{"formula": "zinc blende beryllium sulfide", "xc": "derived from diffusion Monte Carlo on cohesion (with LDA's fixed nodes) and from the RPA on formation and cohesion (on r2SCAN's orbitals)", "RPA underestimate of E_coh [eV per atom]": 0.12}
{"formula": "BeSiP2", "sg": "I-42d", "xc": "derived from diffusion Monte Carlo on cohesion (with LDA's fixed nodes) and from the RPA on formation and cohesion (on r2SCAN's orbitals)", "RPA underestimate of E_coh [eV per atom]": 0.10}
{"formula": "SeO3 (selenium trioxide)", "sg": "Ama2", "xc": "derived from diffusion Monte Carlo on cohesion (with LDA's fixed nodes) and from the RPA on formation and cohesion (on r2SCAN's orbitals)", "RPA underestimate of E_coh [eV per atom]": 0.15}
{"formula": "CaMg2P2", "sg": "P-3m1", "xc": "derived from diffusion Monte Carlo on cohesion (with LDA's fixed nodes) and from the RPA on formation and cohesion (on r2SCAN's orbitals)", "RPA underestimate of E_coh [eV per atom]": 0.12}
{"formula": "Al2CS", "sg": "I-42d", "xc": "derived from diffusion Monte Carlo on cohesion (with LDA's fixed nodes) and from the RPA on formation and cohesion (on r2SCAN's orbitals)", "RPA underestimate of E_coh [eV per atom]": 0.27}
{"formula": "MgTe (magnesium telluride)", "sg": "F-43m", "xc": "derived from diffusion Monte Carlo on cohesion (with LDA's fixed nodes) and from the RPA on formation and cohesion (on r2SCAN's orbitals)", "RPA underestimate of E_coh [eV per atom]": 0.19}
{"formula": "NaCl-type calcium telluride", "xc": "derived from diffusion Monte Carlo on cohesion (with LDA's fixed nodes) and from the RPA on formation and cohesion (on r2SCAN's orbitals)", "RPA underestimate of E_coh [eV per atom]": 0.30}
{"formula": "Sr2Te3", "sg": "P-1", "xc": "derived from diffusion Monte Carlo on cohesion (with LDA's fixed nodes) and from the RPA on formation and cohesion (on r2SCAN's orbitals)", "RPA underestimate of E_coh [eV per atom]": 0.23}
{"formula": "Sr3AlO4F", "sg": "I4/mcm", "xc": "derived from diffusion Monte Carlo on cohesion (with LDA's fixed nodes) and from the RPA on formation and cohesion (on r2SCAN's orbitals)", "RPA underestimate of E_coh [eV per atom]": 0.24}